Formula; Space group; Case; Theory; Remark; Result
cobalt (Co); P6_3/mmc, hexagonal; compressive loading in the [0001] direction, uniaxial stress state; PBEsol; -; "net magnetic moment M per cell of 2 atoms at strain ε = −10% 2.87 Bohr magnetons; net magnetic moment M per cell of 2 atoms at strain ε = −12% 2.67 Bohr magnetons; net magnetic moment M per cell of 2 atoms at strain ε = −14% 2.52 Bohr magnetons; net magnetic moment M per cell of 2 atoms at strain ε = −16% 2.46 Bohr magnetons; net magnetic moment M per cell of 2 atoms at strain ε = −17% 2.47 Bohr magnetons; net magnetic moment M per cell of 2 atoms at strain ε = −18% 2.56 Bohr magnetons"
aluminum nitride (AlN); P6_3mc, hexagonal; ordered Ca-for-Al substitution (1 per 8 Al sites), wurtzite structure, neutral Al7CaN8 cell of symmetry Cm, in shear on (10-10) along [-12-10], other stresses relaxed; r2SCAN; the cell distorts with no load, and only one orientation of that was followed; "cell magnetic moment M_tot (16 atoms, 17.5% shear strain) 1 Bohr magnetons; cell magnetic moment M_tot (16 atoms, 21% shear strain) 1 Bohr magnetons; cell magnetic moment M_tot (16 atoms, 21.9% shear strain) 1 Bohr magnetons; cell magnetic moment M_tot (16 atoms, 22.8% shear strain) 1 Bohr magnetons; cell magnetic moment M_tot (16 atoms, 24.5% shear strain) 1 Bohr magnetons"